Simulation summary

| Crystal | Symmetry | Method | Remark | E_f [eV atom⁻¹] |
|---|---|---|---|---|
| orthorhombic ordered Ba0.5Sr0.5IrGe3 | Amm2 | r2SCAN meta-GGA | - | -0.57 |
| orthorhombic MoVC | Cmmm | AM05 | doubtful: it includes the strain energy of another functional's geometry | -0.28 |
| trigonal CaCd2As2 | P-3m1 | DFT (PBEsol) | - | -0.59 |
| orthorhombic CaHOF | Pmn2_1 | SevenNet-0 (machine-learned potential) | - | -2.67 |
| InAlPSb | Pmm2 | r2SCAN+D4 | - | -0.33 |
| ScTiRh | P-62m | DFT (PBEsol) | - | -0.59 |
| orthorhombic MnReAl10 | Imm2 | DFT (PBEsol) | - | -0.16 |
| monoclinic ZrSn2S2Se4 | C2/m | r2SCAN+rVV10 | - | -0.82 |
| tetragonal CoNi3Ga4Ge4 | I-42m | DFT (PBEsol) | - | -0.27 |
| monoclinic Ag2CdSnSeSTe2 | Cm | PET-MAD-S 1.6 (machine-learned potential) | - | -0.34 |
| monoclinic ordered WAl0.5In0.5O4 | Cm | DFT (PBEsol) | - | -2.21 |
| rhombohedral Ga4BSb5 | R3m | SevenNet-0 (machine-learned potential) | - | 0.06 |
| triclinic ordered InPSTe0.5Se2.5 | P1 | SCAN+rVV10 | doubtful: it includes the strain energy of another functional's geometry | -0.32 |
| orthorhombic ZrTaSi2Te2 | Imma | r2SCAN+rVV10 | - | -0.67 |
| tetragonal YSc2InN4 | I-4m2 | optB88-vdW | doubtful: it includes the strain energy of another functional's geometry | -1.74 |
| cubic Ba2As | Fm-3m | DFT-LDA | - | -0.92 |
| orthorhombic InB2As2Sb | Imm2 | r2SCAN+rVV10 | doubtful: it includes the strain energy of another functional's geometry | 0.15 |
| orthorhombic CdZn2Te3 | Cmc2_1 | TM | doubtful: it includes the strain energy of another functional's geometry | -0.32 |
| monoclinic GaB3As2PSb | Cm | HSE06 hybrid DFT | - | 0.07 |
| rhombohedral Pt3Te5Se | R3 | vdW-DF-cx | - | -0.37 |
| tetragonal ordered Cs0.5Rb0.5MgP | P4mm | DFT-LDA | - | -0.76 |
| tetragonal MnZnGa | P4/nmm | r2SCAN meta-GGA | - | -0.05 |
| tetragonal CuTaN2 | P4/mmm | HSE06 hybrid DFT | doubtful: it includes the strain energy of another functional's geometry | -0.25 |
| trigonal Zr2C | P-31m | HSE06 hybrid DFT | - | -0.63 |